r2SCAN+rVV10 gives tetragonal Os2P2Th [I4/mmm, #139] a calculated density of 13.03 g/cm^3, a decomposition energy (negative if stable) of 101 meV per atom, an energy of cohesion of 6.94 eV/atom and a density of states at the Fermi level of 0.39 per eV per atom.
r2SCAN+U gives tetragonal As2NiO4 [P4_2/mbc, #135] a bulk modulus K of 72 GPa.
DFT (r2SCAN) gives monoclinic Au3InO6 [C2/m, #12] a G-modulus of 34 GPa and an elastic modulus of 89 GPa.
r2SCAN+rVV10 predicts that monoclinic IrOsSSbSeTe [P2_1, #4] has a volume per atom of 19.1 A^3/atom.
HSEsol predicts that rhombohedral Cd12HLiTe15Zn3 [R3m, #160] has a calculated density of 5.68 g/cm^3 and a decomposition energy (negative if stable) of 61 meV per atom.
hybrid DFT (HSE06) gives orthorhombic Er2MnN3 [Immm, #71] (remark: 4f levels left out) a computed minimum direct band gap of 1.26 eV and a computed electronic band gap E_g with SOC included of 1.04 eV.
r2SCAN+rVV10 gives CaHfTeO6 [P312] a magnetization M of 0.00 μB/atom.
DFT (r2SCAN) predicts that Cm3TaO7 [C2221] has a formation enthalpy of -3.48 eV/atom.